First-principles data

| Compound | System | Method | Remark | Result |
|---|---|---|---|---|
| Ru(0001)-(2×2) with 0.25 ML of O in hcp sites | surface Ru atom (bonded to H and 9 Ru, and to As of the adsorbate; 1.1 Å below the adsorbate-free surface's top heavy atom) beside reacted AsH3 (split into As (on Ru) and 3 × H (on Ru)), surface coverage 0.99 nm⁻² | r²SCAN+rVV10 | other products may be lower | bonded Ru–H distance 1.78 Å; shortest Ru–Ru bond 2.61 Å; longest Ru–Ru bond length 2.76 Å; bond length between surface Ru and adsorbate As 2.40 Å |
| bare, unpassivated (110) RuAl | surface Ru atom (bonded to H, 6 Al and 4 Ru, and to Cl of the adsorbate; 0.1 Å above the adsorbate-free surface's top heavy atom) beside reacted HCl (split into Cl (on Al and Ru) and H (on Ru)), surface coverage 1.00 nm⁻² | r²SCAN+rVV10 | other products may be lower | bonded Ru–H distance 1.78 Å; shortest Ru-Al bond distance 2.55 Å; distance from Ru to its farthest bonded Al neighbor 2.68 Å; shortest Ru–Ru bond 2.90 Å; longest Ru–Ru bond length 3.07 Å; bond length between surface Ru and adsorbate Cl 2.50 Å |